* tetragonal SrTiO3 (space group I4/mcm), Al on Ti's site next to a vacancy of O, charge +1, on the O site with 2 Ti at 1.96 Å and 4 Sr at 2.76 Å, atom: Ti with 5 O at 1.78 to 1.93 Å, 2.1 Å from the defect: r²SCAN ΔSCF (remark: such values missed their lab check, which had only other elements) core-level Ti 2p binding-energy shift (relative to the perfect crystal) -0.30 eV, initial-state part of the Ti 2p shift (relative to the perfect crystal) -0.44 eV, final-state (screening) part of the Ti 2p shift (relative to the perfect crystal) 0.14 eV
* TiN(001)/a-HfO₂/TiN(001) MIM structure, Ti atom (bonded to 1 H at 1.76 Å and 5 N at 2.03 to 2.15 Å; bonded to the added H; in the electrode's outer plane) at interstitial H (1.6 Å into the amorphous HfO2 from the electrode's outer plane) in a stack: PBEsol ΔSCF on r²SCAN geometries (remark: atoms' shifts narrowly missed their lab check; one small model of the interface; the stack has a lower, rebuilt form; includes a wider rearrangement of the stack; atoms move off their sites) core-level Ti 2p binding-energy shift (relative to the same atom without the defect) -0.29 eV, initial-state part of the Ti 2p shift (relative to the same atom without the defect) -0.42 eV, final-state (screening) part of the Ti 2p shift (relative to the same atom without the defect) 0.13 eV
* wurtzite aluminum nitride (space group P6₃mc), Ge-Ti pair (GeAl–TiAl), charge -2, atom: Ti with 4 N at 1.89 to 2.33 Å and 1 Ge at 2.40 Å, part of the defect: r²SCAN ΔSCF (remark: such values missed their lab check, which had only other elements) core-level Ti 2p binding-energy shift (relative to Ti on Al's site at charge +1) -4.56 eV, initial-state part of the Ti 2p shift (relative to Ti on Al's site at charge +1) -3.95 eV, final-state (screening) part of the Ti 2p shift (relative to Ti on Al's site at charge +1) -0.61 eV
* TiN(111)/o-Hf₀.₅Zr₀.₅O₂/TiN(111) capacitor with 5.6 excess O atoms/nm², Ti atom (bonded to 3 N at 2.01 to 2.09 Å, 2 O at 2.11 to 2.36 Å and 1 F at 2.56 Å; bonded to the added F; in the electrode's outer plane that the polarization points towards) at interstitial F (2.4 Å into the orthorhombic Hf0.5Zr0.5O2 from the electrode's outer plane that the polarization points towards) in a stack: r²SCAN ΔSCF (remark: atoms' shifts narrowly missed their lab check; one small model of the interface; the oxide has a head-to-head domain wall) core-level Ti 2p binding-energy shift (relative to the same atom without the defect) -0.06 eV
* Ti₃AlC(001)/a-HfO₂/Ti₃AlC(001) MIM structure, Ti atom (bonded to 1 H at 1.96 Å, 1 O at 2.04 Å, 1 C at 2.12 Å and 3 Al at 2.73 to 3.21 Å; bonded to the added H; in the electrode's outer plane) at interstitial H (0.9 Å outside the electrode's outer plane) in a stack: r²SCAN ΔSCF (remark: atoms' shifts narrowly missed their lab check; one small model of the interface; the stack's own moments are left out) core-level Ti 2p binding-energy shift (relative to the same atom without the defect) -0.05 eV